Calculated properties

HSE06+D3 run on orthorhombic laughing gas (Pnma), under an applied pressure of 4 GPa finished: lowest zone-center optical phonon frequency (negative if imaginary) = 14.33 cm^-1
PBEsol run on MgTi2O4 (Fd-3m), +1% biaxial strain in the (110) plane finished: lowest zone-center optical phonon frequency (negative if imaginary) = 171.2 cm^-1
r2SCAN run on hexagonal In1 Ni3 (P63/mmc), -2.4% [1-100] uniaxial strain finished: lowest zone-center optical phonon frequency (negative if imaginary) = 83.23 cm^-1
PET-OMAD-S (machine-learned potential) run on tetragonal As4 In5 P1 (I-4) finished: lowest zone-center optical phonon frequency (negative if imaginary) = 59.01 cm^-1, orientation-averaged phonon thermal conductivity at 300 K = 19.80 W m⁻¹ K⁻¹, κL perpendicular to c at 300 K = 19.89 W m⁻¹ K⁻¹, lattice thermal conductivity in the c direction at 300 K = 19.62 W m⁻¹ K⁻¹, isotropic average of the lattice thermal conductivity tensor at 300 K in the absence of isotopic disorder = 19.83 W m⁻¹ K⁻¹; vs lab value: InAs0.8P0.2 (alloy, F-43m): thermal conductivity = 0.15 W/(cm K), or 15 W/(m K) (polycrystal, 300 K, melt-grown)
CHGNet 0.3.0 (machine-learned potential) run on cubic tin disulfide (Fd-3m), -2.4% [001] uniaxial strain finished: lowest zone-center optical phonon frequency (negative if imaginary) = 57.51 cm^-1
PBEsol run on orthorhombic Ir5 Tl1 (Cmmm), same cell size and shape as Pt5Tl finished: lowest zone-center optical phonon frequency (negative if imaginary) = 52.84 cm^-1
PET-MAD-S 1.6 (machine-learned potential) run on tetragonal B1 Ni1 Rh2 Y1 (P4/mmm), +2% [100] uniaxial strain, lateral dimensions fixed finished: lowest zone-center optical phonon frequency (negative if imaginary) = 59.01 cm^-1
rVV10 run on monoclinic selenium tetrafluoride (P21) finished: lowest zone-center optical phonon frequency (negative if imaginary) = 31.87 cm^-1
PBEsol run on orthorhombic N4 Nb2 Ti1 Zr1 (Pmm2) finished: lowest zone-center optical phonon frequency (negative if imaginary) = 180.9 cm^-1, electron-phonon interaction constant lambda = 0.392, average distance an electron travels between collisions at 300 K = 6.729 nm
r2SCAN+D3(BJ) run on Hf2NbSe2Te4 (P3m1) finished: lowest zone-center optical phonon frequency (negative if imaginary) = 18.22 cm^-1
r2SCAN run on rhombohedral Li2 Mg1 N2 Zn1 (R3m), [11-20], [1-100] shear strain component = +1.5% finished: lowest zone-center optical phonon frequency (negative if imaginary) = 201.5 cm^-1, mean electronic dielectric constant ε∞ = 5.318, long-wavelength refractive index n∞ averaged over polarisation directions = 2.306
HSE06 run on orthorhombic Ag1 Ba1 Pd1 Sr1 (Amm2), +2% biaxial strain parallel to (001), zero out-of-plane strain finished: lowest zone-center optical phonon frequency (negative if imaginary) = 55.09 cm^-1